First-principles data

Calculations on electrons in Sb2F7 (P21/m) with r2SCAN with spin–orbit coupling yield a S (900 K, doping 1e+18 cm⁻³) of -750 μV K⁻¹, a S (900 K, doping 1e+19 cm⁻³) of -551 μV K⁻¹, a S (900 K, doping 1e+20 cm⁻³) of -353 μV K⁻¹ and a S (900 K, doping 1e+21 cm⁻³) of -151 μV K⁻¹.
With r2SCAN with spin–orbit coupling, we obtain for orthorhombic BaSn (Cmcm) (remark: The undoped crystal's own electrons and holes change the coefficient by 10 μV/K or more up to 10²⁰ per cm³ at 300 K, up to 10²⁰ at 600 K and up to 10²¹ at 900 K, and the second set's often at heavier doping and lower temperature too. Those values, of which some even have their sign reversed, hang on the overlap, and on giving electrons and holes the same relaxation time. r2SCAN can close a real gap. HSE06 gives these bands no gap) a thermoelectric power of the undoped crystal at room temperature of -5 μV K⁻¹, a thermoelectric power of the undoped crystal at 600 K of -8 μV K⁻¹ and a thermoelectric power of the undoped crystal at 900 K of -16 μV K⁻¹.
Calculations on rhombohedral BaGa<sub>2</sub>Sb<sub>2</sub>O<sub>7</sub> (R32) with r²SCAN yield a frequency of the strongest IR mode of 628 cm⁻¹, a maximum IR mode intensity of 2914 km/mol, an IR intensity summed over all modes of 6736 km/mol and a highest infrared-active longitudinal optical mode frequency of 921 cm⁻¹.
Calculations on tetragonal AgGa<sub>5</sub>S<sub>8</sub> (P-42m) with r²SCAN yield a static k value of 8.8.